Compound & Space group & Case & Functional & Remark & Result \\
\hline
MgZnGa4N4F4 & F-43m & - & PBE & doubtful & density of states within about 0.4 eV of the Fermi level 0.060 states/eV per atom \\
InB2Sb3 & P-6m2 & - & LDA & - & density of states within about 0.4 eV of the Fermi level 0.333 states/eV per atom \\
NbWMo2Se8 & P3m1 & -1% (0001) biaxial strain & PBE+D3(BJ) & - & density of states within about 0.4 eV of the Fermi level 0.227 states/eV per atom; energy relative to the unstrained cell 2.931 meV/atom; mean in-plane stress, positive in tension -2.239 GPa \\
Sn7Si5 & P3m1 & external pressure of 1 GPa & r2SCAN & - & density of states within about 0.4 eV of the Fermi level 0.157 states/eV per atom \\
Mo5Si3 & P63/mcm & - & revPBE & doubtful: the average over energy may be far from the value at the Fermi level itself, and can even change the other way & density of states within about 0.4 eV of the Fermi level 0.836 states/eV per atom \\
WMoN2 & R3 & - & r2SCAN & - & density of states within about 0.4 eV of the Fermi level 0.433 states/eV per atom \\
TaV5N6 & P-6m2 & using the TaW5N6 cell parameters & LAK & - & density of states within about 0.4 eV of the Fermi level 0.153 states/eV per atom \\
Hf2Al3C4 & P63/mmc & +3.6% shear strain between [0001] and [1-100] & r2SCAN & - & density of states within about 0.4 eV of the Fermi level 0.095 states/eV per atom; energy relative to the unstrained cell 8.506 meV/atom; shear stress 6.496 GPa \\